| crystal | space group | system | theory | remark | calculated band-gap energy [eV] | experiment |
|---|---|---|---|---|---|---|
| FeMnBa2O6 | P4/mmm, no. 123 | (001)-plane biaxial strain: +3% | HSE06 | - | 0.0 | - |
| PdNi3Si4 | Pm, no. 6 | uniaxial strain ε = +2.4% along [010] | PBEsol | - | 0.0 | - |
| ZrHf3O8 | P-43m, no. 215 | - | revPBE | - | 4.3 | - |
| GaIn5N6 | P-4m2, no. 115 | - | LDA | - | 0.0 | - |
| SnMnCs2Te4 | Fddd, no. 70 | uniaxial strain ε = +3.6% along [010] | r2SCAN | - | 0.9 | - |
| B2 AuLu | - | - | revPBE+D3(BJ)+SOC | - | 0.0 | band gap 0 eV (CsCl type, a metal, no gap) |
| VNb4Ta3C4 | P3m1, no. 156 | - | r2SCAN | - | 0.0 | - |
| Li5SbO5 | C2/m, no. 12 | - | PBE | - | 2.4 | - |
| Ti4CN3 | C2/m | +1.6% uniaxial strain along [100] | LAK | - | 0.0 | - |
| SiC (silicon carbide) | P-6m2, no. 187 | - | PBE+D3(BJ) | - | 0.0 | SiC (6H, P63mc): band gap 3.05 eV (298 K) |
| Ga4InP5 | R3m, no. 160 | under 1.5 GPa | PBEsol | - | 1.1 | - |
| anti-CdCl2-type caesium oxide | - | (0001)-plane biaxial strain: -3.6% | HSE06@PBE | - | 2.5 | Cs2O (R-3m): band gap 2.0 eV (n-type) |
| CdSnMoO6 | P312 | - | PBE0@PBE | - | 4.3 | - |
| krieselite (Al2GeO4F2) | - | - | vdW-DF-C09 | - | 4.3 | - |
| Mn3O4 (trimanganese tetraoxide) | I4_1/amd, no. 141 | (100)-plane biaxial strain: +2% | PBEsol | not the ground state | 0.0 | - |
| Pd2GeSi | P2_1/m, no. 11 | uniaxial strain ε = +0.75% along [010] | RPBE | - | 0.0 | - |